We ran rev-vdW-DF2 on Rh_4 cluster on uncovered β-Si$_3$N$_4$(0001) (lowest form found, unreacted with the surface) (remark: the same calculation in r2SCAN+rVV10 missed its lab check; an atom lies within the surface; the surface is metastable, as it has a lower form) and found that its adatom detachment energy (one atom, final state an isolated adatom) is -0.24 eV. We ran r2SCAN+rVV10 on the polar Pca2₁ phase of ZrO$_2$ with 6.25 cat.% In and compensating vacancies on 1.56% of O sites (stress-free, one quasi-random Zr30In2O63 cell, uniform polarization reversal with the polar and spacer layers swapping roles) (remark: not checked against measurements) and found that its polarization switching barrier is 35.4 meV per formula unit, its relative energy of the reversed state (initial state = 0, dopants not redistributed) is 9.4 meV per formula unit and its switched charge density along c divided by two (P$_s$) is 49.6 μC/cm². When the reaction Zr(hfac)3* + F* + Hhfac(g) → Zr(hfac)4* + HF(g) at a top Zr atom (originally bonded to 6 F) on (100) crystal plane of beta-phase ZrF$_4$, as a surface (1.54 nm² cell) is calculated with HSE06-D3(BJ)//r2SCAN+rVV10 (remark: not checked against measurements; a state may be metastable; crowded by its periodic images), the reaction energy of the ligand's uptake is 0.98 eV. We ran r2SCAN-D4//ωB97X-D3(BJ) on the gas-phase dissociative electron attachment e⁻ + SiMe3(tBu) → SiMe3⁻ + tBu (remark: not checked against measurements) and found that its E$_{th}$ (thermochemical, 0 K) is 2.42 eV. When an O atom (bonded to 4 In at 2.09 to 2.26 Å) in amorphous In-Ga-Zn-O (In:Ga:Zn = 4:1:1) (defect-free, quenched sample 3) is calculated with r2SCAN with semicore states (remark: such values missed their lab check; a learned potential made the glass), the ¹⁷O quadrupole coupling constant (C_Q) is 2.33 MHz. We ran PBE0-D3(BJ) on the gas-phase reaction MoCpMe(CO)3 + H2 → MoHMe(CO)3 + CpH (remark: not checked against measurements) and found that its reaction enthalpy at 298 K is 232.1 kJ/mol and its reaction entropy at 298 K and 1 bar is 86 J/(mol K). When CH$_3$CH(CH$_3$)NCCH$_2$ on the Si-terminated (111) surface of NiSi$_2$ is calculated with rev-vdW-DF2, the shortest C-Si distance (adsorbate C, surface Si) is 1.95 Å, the shortest C-Ni distance (adsorbate C, surface Ni) is 2.03 Å, the shortest N-Si distance (adsorbate N, surface Si) is 1.77 Å, the longest C-C bond length in the adsorbate is 1.53 Å and the maximum C–N bond distance in the adsorbate is 1.47 Å. We ran r²SCAN on an extra O atom in amorphous MoN (mean over cells, most stable site half filled in equilibrium with ideal triplet O2 gas) (remark: not checked against measurements; a most stable site has a host atom moved to another place, and a lower one may have been missed; a learned potential made the glass) and found that its log₁₀(p/bar) of the gas at 25 °C is -95.1, its log₁₀(p/bar) of the gas at 100 °C is -74.1 and its log₁₀(p/bar) of the gas at 400 °C is -36.9. When the reaction Ir(CH2CHCH2)3(g) + AlCl3(g) + 3 H2(g) → IrAl(s) + 9/2 C2H4(g) + 3 HCl(g) is calculated with CCSD(T) with measured sublimation enthalpies and rev-vdW-DF2's formation energy of the solid, the ΔH$_r$ at 298 K is 1.32 eV. We ran r²SCAN on fcc calcium in Fm-3m, #225 (remark: not checked against measurements) and found that its G/A (ballistic) across (001) is 0.618 ×10¹⁵ S/m², its G/A (ballistic) across (110) is 0.582 ×10¹⁵ S/m², its G/A (ballistic) across (111) is 0.576 ×10¹⁵ S/m² and its orientation-averaged ballistic conductance per unit area is 0.590 ×10¹⁵ S/m². When wurtzite Al0.67Sc0.33N with Ga on 33.3% of the cation sites (stress-free, one quasi-random Sc16Al16Ga16N48 cell, uniform polarization reversal through the layered hexagonal structure) is calculated with DFT-LDA (remark: the same calculation in r2SCAN+rVV10 missed its lab check; real films switch at far lower fields), the forward intrinsic coercive field (maximum-slope estimate from the switching path) is 13.8 MV/cm and the intrinsic coercive field for backward switching, from the steepest slope of the energy path is 14.1 MV/cm. We ran r2SCAN+rVV10 on r2SCAN geometries on an excess Cu atom in non-crystalline Y$_2$Si$_2$O$_7$ (charge 0, mean over cells) (remark: not checked against measurements; a learned potential made the glass; charge or spin leaves the guest in some cells; a saddle is unconfirmed) and found that its effective migration barrier over 10 Å, measured from the lowest site is 1.42 eV. When the reaction O-HfBr3* + H2O → O-HfBr2(OH)* + HBr (co-reactant's ligand exchange; following O-H* + HfBr4 → O-HfBr3* + HBr; the grafted Hf is bonded to two O and one OH of the surface) on hydroxylated monoclinic HfO$_2$(-111) surface with terminal and bridging OH densities of 2.3 and 2.3 nm⁻², respectively (1.31 nm² cell) is calculated with transition-state theory on ωB97M-V//r2SCAN+rVV10 (remark: r2SCAN+rVV10 missed its lab check on barriers; a higher saddle may lie on the way; a lower path may exist; other bonds change too; the barrier may be largely the molecule's release from another site; the products lie above the transition state), the log₁₀ of the first-order rate constant for reaction from the adsorbed state, in s⁻¹, at 100 °C is -7.7, the log₁₀ of the first-order rate constant for reaction from the adsorbed state, in s⁻¹, at 200 °C is -3.2, the log₁₀ of the first-order rate constant for reaction from the adsorbed state, in s⁻¹, at 300 °C is -0.3 and the log₁₀ of the first-order rate constant for reaction from the adsorbed state, in s⁻¹, at 400 °C is 1.7. We ran r²SCAN on zinc- and silicon-codoped wurtzite AlN, with 16.7% and 16.7% of cation sites occupied, respectively ((0001) film at +2% biaxial strain, one quasi-random Al32Zn8Si8N48 cell) (remark: not checked against measurements) and found that its lattice parameter a is 3.165 Å and its unit-cell parameter c is 4.950 Å. When a manganese dopant on a zirconium site (MnZr) in monoclinic zirconium dioxide in P2$_1$/c, #14 (in its lowest form at each charge) is calculated with DD-r2SCAN (remark: not checked against measurements), the (-2/-1) defect level above the top of the valence band is 3.10 eV, the pressure coefficient of ε(-1/-2) − E$_V$ is 28 meV/GPa and the pressure coefficient of E$_C$ − ε(-1/-2) is -27 meV/GPa. When the initial uptake of trichloro(cyclopentadienyl)hafnium with no inhibitor on bare Cu(111) versus amorphous SiO2 with 4.1 OH per nm² (precursor at 10 Pa) is calculated with transition-state theory on optB88-vdW//r2SCAN+rVV10 (no better than guessing on published processes) (remark: r2SCAN+rVV10 missed its lab check on sticking probabilities; first steps on ideal surfaces, not a film's selectivity; one patch of a glass that a learned potential made; the limits are for a further step that takes 1 s or no time; the slab has a lower form; this approach missed its lab check on selectivity; uptake on SiO2 may be too low), the lower bound on the base-10 logarithm of the uptake rate on Cu(111) relative to SiO$_2$ at 150 °C is -8.7, the lower bound on the base-10 logarithm of the uptake rate on Cu(111) relative to SiO$_2$ at 250 °C is -9.6, the lower bound on the base-10 logarithm of the uptake rate on Cu(111) relative to SiO$_2$ at 350 °C is -9.9, the upper limit of log10(R_Cu(111)/R_SiO$_2$) for uptake at 150 °C is 0.1, the upper limit of log10(R_Cu(111)/R_SiO$_2$) for uptake at 250 °C is 0.7 and the upper limit of log10(R_Cu(111)/R_SiO$_2$) for uptake at 350 °C is 1.0. When an isolated neutral Ti–Sb atom pair (lowest electronic state found, relative to the separate atoms) is calculated with scalar-relativistic CCSD(T) (remark: not checked against measurements; less sure, as one determinant describes the pair poorly), the interaction energy at a separation of 0.45 Å is 2534.4 eV, the interaction energy at a separation of 1.5 Å is 22.46 eV, the interaction energy at a separation of 1.8 Å is 5.546 eV, the interaction energy at a separation of 2 Å is 0.908 eV and the interaction energy at a separation of 2.2 Å is -0.659 eV. When dissociative ionization of gaseous RuO(OH) to RuO⁺ + OH + 2e⁻ by electron impact is calculated with B2GP-PLYP-D3(BJ)//ωB97X-D3(BJ) (remark: not checked against measurements; a ground state's spin is unsure), the E$_{th}$ (thermochemical, 0 K) is 12.28 eV. We ran PBEsol ΔSCF on r2SCAN+rVV10 geometries on a C atom (bonded to 3 H and O; one of 4 alike) of intact adsorbed Ti(OMe)4 on a-Al$_2$O$_3$ (7.2 OH/nm²) (coverage 0.90 per nm²) (remark: its lab check passed, but had no case like this; one small patch, and a learned potential made the glass; the surface is metastable, as it has a lower form) and found that its C 1s BE (vs. E$_{vac}$ of the adsorbate-free surface, one-point calibration to experiment) is 291.77 eV. We ran RPBE on rescaled r2SCAN geometries on a freestanding (110) thin film (t = 1.13 nm) of cobalt disilicide in Fm-3m, #225 (6 atomic layers, with 5 O atoms/nm² adsorbed in an ordered layer on the top face, 300 K, current along [1-10]) (remark: not checked against measurements) and found that its ballistic electrical conductance per unit width with a rigid -0.2 eV shift of the Fermi level is 10.2 G₀/nm, its ballistic electrical conductance per unit width with a rigid -0.1 eV shift of the Fermi level is 9.57 G₀/nm, its ballistic electrical conductance per unit width with a rigid +0.1 eV shift of the Fermi level is 7.96 G₀/nm and its ballistic electrical conductance per unit width with a rigid +0.2 eV shift of the Fermi level is 8.49 G₀/nm. When Hg on Si's site in alpha-quartz SiO2 in P3221 (net spin 1 μB at charge +1 and 0 μB at charge 0) is calculated with DD-r2SCAN (remark: it has rearranged away from the named sites; the same atoms are lower as another defect; such barriers missed their lab check, and real ones can be far lower), the Marcus barrier for valence-band hole capture by the 0 charge state is 0.23 eV. We ran r²SCAN on an excess Cu atom in non-crystalline GeSe (charge -1, Fermi level at mid-gap, mean over cells' lowest sites) (remark: not checked against measurements; a learned potential made the glass) and found that its solution energy relative to bulk Cu is -0.02 eV and its incorporation energy relative to an isolated Cu atom is -3.92 eV. When gaseous W(OMe) (name: methoxotungsten) is calculated with PBE0-D3(BJ)//ωB97X-D3(BJ) (remark: a ground state's spin is unsure), the E(sextet) − E(quartet) is -0.22 eV. When gaseous [AlI3]2 (name: aluminium triiodide dimer) is calculated with binary-encounter-Bethe (BEB) theory on Hartree-Fock orbitals with an ωB97M-V threshold (remark: not checked against measurements), the maximum total electron ionization cross section σ$_{max}$ is 34.5 Å² and the position of the maximum in the electron ionisation cross-section is 54 eV. When gaseous TiCl(OMe)⁻ (doublet, anion of: chloro(methoxo)titanium) is calculated with ωB97X-D3(BJ), the zero-point vibrational energy (ZPVE) is 1.138 eV, the minimum harmonic frequency ω$_{min}$ is 39 cm⁻¹ and the highest harmonic vibrational frequency is 3011 cm⁻¹. When bond scission in SiHCl$_3$* yielding SiHCl$_2$* + Cl* on Si-terminated HfSi(210) (axes chosen so that b < c < a) is calculated with harmonic transition-state theory on optB88-vdW//rev-vdW-DF2 (remark: the same calculation in rev-vdW-DF2 missed its lab check on barriers; the barrier may be too low, as DFT didn't follow the whole path; it probably has a faster way to split), the log10 k$_{fwd}$ (s⁻¹) at 200 °C is 11.8, the log10 k$_{fwd}$ (s⁻¹) at 300 °C is 11.9, the log10 k$_{fwd}$ (s⁻¹) at 400 °C is 12.0, the common logarithm of the rate constant of the back reaction in s⁻¹ per site, at 300 °C and unit coverages is 2.6 and the log10 γ at 300 °C, γ = reaction probability per gas-surface collision is 0.0. We ran rev-vdW-DF2 on Ir(211): cyclo[CH$_2$CH$_2$CH$_2$CH$_2$CH$_2$CH$_2$CH$_2$CH$_2$]* → cyclo[CH$_2$CH$_2$CH$_2$CH$_2$CH$_2$CH$_2$CH$_2$CH]* + H* and found that its C-H bond length in the transition state (breaking bond) is 1.52 Å, its rigid-slab imaginary frequency at the first-order saddle point, given as a positive number is 761 cm⁻¹, its net Bader charge of the adsorbate at the transition state is 0.08 e and its E$_{ZPE}$(TS) − E$_{ZPE}$(IS) is -0.10 eV. We ran ωB97M-V//ωB97X-D3(BJ) on the gas-phase dissociation SiMe3(CF3)⁺ → SiMe2(CF3)⁺ + CH3 (remark: not checked against measurements) and found that its dissociation energy D_0 is 1.45 eV. We ran PBEsol on r2SCAN geometries on an excess Ru atom in non-crystalline InGaZnO$_4$ (Fermi level at mid-gap) (remark: not checked against measurements; a learned potential made the glass; the cell was lower at charge +3, which isn't counted) and found that its thermodynamically stable charge state is 4 e. We ran scalar-relativistic PBE0 on an isolated neutral Ca–Kr atom pair (lowest electronic state found, relative to the separate atoms) (remark: not checked against measurements) and found that its interaction energy at a separation of 0.25 Å is 7857.6 eV, its interaction energy at a separation of 0.3 Å is 5135.1 eV, its interaction energy at a separation of 0.35 Å is 3561.2 eV, its interaction energy at a separation of 0.4 Å is 2549.7 eV, its interaction energy at a separation of 0.45 Å is 1800.2 eV and its interaction energy at a separation of 0.5 Å is 1304.8 eV. We ran HSE06-D3(BJ) on r2SCAN+rVV10 geometries on a single selenium atom on a suspended single-layer 1H-WS$_2$ membrane with one sulfur atom missing from its upper side (remark: r2SCAN+rVV10 missed the one such barrier measured; bonds of the sheet break open; the guest pulls one of the sheet's atoms from its place; partly strain, at r2SCAN+rVV10's lattice constant) and found that its E(TS) − E(sheet) − E(free atom) for passage through the sheet is 2.77 eV. When zinc- and vanadium-codoped wurtzite AlN, with 4.17% and 2.08% of cation sites occupied, respectively (stress-free, one quasi-random Al45Zn2VN48 cell) is calculated with r2SCAN+rVV10, the mean BEC of N perpendicular to c is -2.54 e and the mean BEC of N along c is -2.71 e.